Within HSE06, Cr incorporated on the Ga sublattice (site 2 of 2) in beta-gallium sesquiselenide [Cc, #9] (on 1 of 12 sublattice sites) is found to have a computed widest band gap in the vicinity of the Fermi level of 1.274 eV, a computed highest occupied to lowest unoccupied eigenvalue gap of 1.274 eV, a net spin magnetization integrated over the cell of 3 μB and a maximum site-projected spin moment of 3.114 μB. As measured, undoped Ga2Se3 (β, Cc) has a band gap of 1.96 eV (300 K, indirect, electroabsorption).

The (100) surface of Ta4Ir [I4/m] (10.7 Å film) was studied in BEEF-vdW, where its computed bandgap energy equals 0.00 eV.

InSn₂(001) [I4/mmm, #139] (22.1 Å thick film) was studied in WC, where its vacuum work function equals 3.92 eV.

Within SG4, As substituting for P (site 1 of 4) in HgGa4P4Se [Cm] (1 in 12) is found to have a substitutional energy of 0.15 eV.

Te incorporated on the Si sublattice in zinc metasilicate ilmenite (on 1 of 8 sublattice sites) was studied in r²SCAN+D3(BJ)-ATM, where its computed widest band gap in the vicinity of the Fermi level equals 2.755 eV and its computed highest occupied to lowest unoccupied eigenvalue gap equals 2.755 eV.

Within HSE06, a freestanding sheet of ZrS₂Br₂ is found to have a computed widest band gap in the vicinity of the Fermi level of 2.518 eV and a computed highest occupied to lowest unoccupied eigenvalue gap of 2.518 eV.

The (010) surface of Pd6Cu5Ge [Cmmm] (12.6 Å film) was studied in PBEsol, where its surface energy γ equals 1.72 J m-2.

Al incorporated on the Si sublattice (next to 6 Ni and 2 Si) in Ni₄GeSi₃ [Cmc2₁, #36] (x_Al = 8.33%) was studied in HSE06, where its density of electronic states g(E) within roughly 0.4 eV on either side of the Fermi level equals 0.198 states/eV per atom.

A neutral vacant In site (site 3 of 3) in Y₃In₃Ga₂N₈ [Pm, #6] (32-atom simulation cell, with respect to the elemental phases) was studied in r²SCAN+D3(BJ), where its energy of formation equals 6.35 eV.

Y3RhNi [P21/m] was studied in r²SCAN+rVV10, where its density of electronic states g(E) within roughly 0.2 eV on either side of the Fermi level equals 0.728 states/eV per atom.

Within optB88-vdW, Rb₂TiF₅ [Immm, #71] is found to have a density of electronic states g(E) within roughly 0.2 eV on either side of the Fermi level of 0.347 states/eV per atom, an electron spin polarization in an energy window around EF of 100 % and a maximum site-projected spin moment of 0.896 μB.

Within PBEsol, Ta₂OsRu [C2, #5] is found to have a volume per atom of 15.7 A^3/atom.

Within HSE06, the (101) surface of Nb2PdSi2 [P4/mbm] (12.7 Å film) is found to have a density of electronic states g(E) within roughly 0.2 eV on either side of the Fermi level of 0.415 states/eV per atom.

Within HISS, Hf₆Fe₅Ni(001) [Immm, #71] (19.8 Å thick film) is found to have a vacuum work function of 4.27 eV.

Mn incorporated on the Fe sublattice in NaLa₂FeO₆ [R3̄, #148] (on 1 of 4 sublattice sites) was studied in mBEEF, where its net spin magnetization integrated over the cell equals 11 μB and its maximum site-projected spin moment equals 2.488 μB.

The (110) surface of Ti3WCo2 [P4/mmm] (8.6 Å film) was studied in r²SCAN+rVV10, where its vacuum work function equals 4.45 eV.

Within PET-MAD-S 1.6 (machine-learned potential), Au₂Ag₆Sb [Immm, #71] is found to have a volume per atom of 18.5 A^3/atom.

VPdS₂(112̄0) [P6̄m2, #187] (6.1 Å thick film) was studied in r²SCAN+SOC (remark: doubtful: it includes the strain energy of another functional's geometry), where its surface energy γ equals 1.10 J m-2.

Zr₃Ni₄Bi₂Sb₂ [I4̄2m, #121] was studied in PBEsol, where its average electron effective mass equals 0.49 m₀.

A neutral vacant Ir site in HfIrRhSn [I4̄m2, #119] (32-atom simulation cell, with respect to the elemental phases) was studied in PBEsol, where its energy of formation equals 1.41 eV.

Within LDA, neutral Ag on the Mg site in MgAg₅Zn [P4/mmm, #123] (28 atoms/cell) is found to have a density of electronic states g(E) within roughly 0.4 eV on either side of the Fermi level of 0.308 states/eV per atom.

A neutral vacant Te site in Rb₂TeBr₄I₂ [I4/m, #87] (36-atom simulation cell, with respect to the elemental phases) was studied in r2SCAN, where its energy of formation equals 2.40 eV.

LaZnSi(100) [I4̄m2, #119] (4.2 Å thick film) was studied in r²SCAN+SOC, where its electron affinity χ equals 2.79 eV.

Within HSE06, BaAgBiS3 [P21/m] is found to have a computed minimum direct energy gap of 1.882 eV.

PtNi₂Si₄(112̄0) [R3̄m, #166] (9.2 Å thick film) was studied in LDA (remark: doubtful: it includes the strain energy of another functional's geometry), where its surface energy γ equals 1.93 J m-2.

Within HSE12, Nb₃AlC₂N₂ [P3m1, #156] is found to have a density of electronic states g(E) within roughly 0.4 eV on either side of the Fermi level of 0.321 states/eV per atom.

A neutral vacant Sn site (next to 3 S and 3 Se) in a sheet of Sn₂PtS₄Se₂ (27 atoms/cell) was studied in HSE06, where its vertical height h between the lowest and highest atoms equals 3.271 Å, its average displacement of first-nearest-neighbor atoms away from the defect site equals -0.339 Å and its maximum displacement of a host atom from its unrelaxed position equals 2.120 Å.

A neutral vacant Fe site in Hf₅Fe₂Au [I4/mcm, #140] (32-atom simulation cell, with respect to the elemental phases) was studied in r2SCAN, where its energy of formation equals 1.18 eV.

Mg₂SeTe(112̄0) [R3m, #160] (19.7 Å thick film) was studied in PBEsol, where its surface energy γ equals 0.38 J m-2.

Ta₃V₃Co₁₀ [Imm2, #44] was studied in HISS, where its computed bandgap energy equals 0.00 eV.

Within LDA, a neutral vacant In site in YInSe₃ [R3̄, #148] (30-atom simulation cell, with respect to the elemental phases) (remark: doubtful: it includes the strain energy of another functional's geometry) is found to have an energy of formation of 4.49 eV.

Within r²SCAN+SOC, Sn incorporated on the Si sublattice in Y₂Pd₅Si₂ [P4/mmm, #123] (on 1 of 8 sublattice sites) is found to have a density of electronic states g(E) within roughly 0.4 eV on either side of the Fermi level of 0.331 states/eV per atom.